Calculated properties

formula & symmetry & case & method & result \\
\hline
Mn3Pt12Ga & P4/mmm & - & HSE06 & near-Fermi-level density of states (DOS, window half-width ≈ 0.4 eV) 0.490 states/eV per atom; spin polarisation in the vicinity of the Fermi level 10.21 %; largest atomic spin magnetic moment 4.365 μ_B \\
tetragonal Au$_2$Nb$_5$ & I4/mmm & neutral gold vacancy, 35-atom supercell & PBEsol & near-Fermi-level density of states (DOS, window half-width ≈ 0.4 eV) 0.918 states/eV per atom \\
tetragonal NbZr$_2$ & P4/nmm & neutral zirconium-on-niobium antisite, 24-atom supercell & PBEsol & near-Fermi-level density of states (DOS, window half-width ≈ 0.4 eV) 1.465 states/eV per atom \\
tetragonal CuP$_2$U & I4/mmm & - & HSE06 & near-Fermi-level density of states (DOS, window half-width ≈ 0.4 eV) 0.327 states/eV per atom; spin polarisation in the vicinity of the Fermi level 45.61 %; largest atomic spin magnetic moment 1.950 μ_B \\
tetragonal In$_3$Mg$_{12}$Rh & P4/mmm & - & r²SCAN & near-Fermi-level density of states (DOS, window half-width ≈ 0.4 eV) 0.407 states/eV per atom \\
tetragonal Al$_2$LaSiZn & I4mm & - & r2SCAN+SOC & near-Fermi-level density of states (DOS, window half-width ≈ 0.4 eV) 0.427 states/eV per atom \\
Mn6BSi2 & P-62m & - & LDA & near-Fermi-level density of states (DOS, window half-width ≈ 0.4 eV) 1.035 states/eV per atom; spin polarisation in the vicinity of the Fermi level 40.75 %; largest atomic spin magnetic moment 2.425 μ_B \\
Hf4BC3 & Pm-3m & - & LDA & near-Fermi-level density of states (DOS, window half-width ≈ 0.4 eV) 0.260 states/eV per atom \\
trigonal CInNZr$_3$ & P-3m1 & neutral nitrogen vacancy, 36-atom supercell & PBEsol & near-Fermi-level density of states (DOS, window half-width ≈ 0.4 eV) 0.386 states/eV per atom \\
monoclinic LuSi$_4$Y$_3$ & Cm & - & BLYP & near-Fermi-level density of states (DOS, window half-width ≈ 0.4 eV) 0.550 states/eV per atom \\
cubic manganese aluminum & Pm-3m & platinum incorporated on the aluminum sublattice, 1/16 substitution & HSE06 & near-Fermi-level density of states (DOS, window half-width ≈ 0.4 eV) 0.326 states/eV per atom; spin polarisation in the vicinity of the Fermi level -47.44 %; net magnetic moment of the simulation cell (spin only) 59.16 μ_B; largest atomic spin magnetic moment 3.894 μ_B \\
tetragonal Al$_2$AuCaPt & P4/nmm & neutral calcium vacancy, 30-atom supercell & r²SCAN & near-Fermi-level density of states (DOS, window half-width ≈ 0.4 eV) 0.472 states/eV per atom \\